Sr3P2O8(01-15) [R-3m]/Cu2CdSnS4(103) [I-42m] heterojunction; r2SCAN+rVV10 with HSE06 band edges; valence band offset E_v(film) − E_v(substrate) -3.16 eV; conduction band offset E_c(film) − E_c(substrate) 3.30 eV
HfSiO4(100) [I4_1/amd]/ZnTe(110) [F-43m] heterojunction; r2SCAN+rVV10 with HSE06 band edges; valence band offset E_v(film) − E_v(substrate) -3.90 eV; conduction band offset E_c(film) − E_c(substrate) 1.35 eV
P6/mmm LaCu2(0001) on R-3 CaSnO3(0001); r2SCAN+rVV10 with HSE06 band edges (remark: this method failed a lab check: a barrier's change between two metals on one substrate); Schottky barrier height for electrons -0.593 eV; Schottky barrier height for holes 5.40 eV
ZnSnO3(11-20) [R3c] covered by Ta(110) [Im-3m]; r2SCAN+rVV10; shortest interatomic distance across the interface 2.02 angstrom; interface dipole potential step ΔV -0.369 eV
Bi2O2Te(112) [I4/mmm] covered by BN(0001) [P6_3/mmc]; r2SCAN+rVV10; ideal work of separation 0.329 J m⁻²; shortest interatomic distance across the interface 3.26 angstrom; interface dipole potential step ΔV -0.396 eV
I4/mmm Pt2Si(112) on Fm-3m K2O(110), fit 3; r2SCAN+rVV10 with HSE06 band edges (remark: this method failed a lab check: a barrier's change between two metals on one substrate); Schottky barrier height for electrons 0.986 eV; Schottky barrier height for holes 2.23 eV
2D heterostructure BiClTe/Bi2Te3; r2SCAN+rVV10; interlayer binding energy 12.4 meV/Å^2; interlayer distance 3.65 angstrom; potential step due to the interface dipole -0.0192 eV
Sc6Co2Si (P-62m); r2SCAN (remark: the magnetic order is undecided); magnetic moment 0.00 μB per atom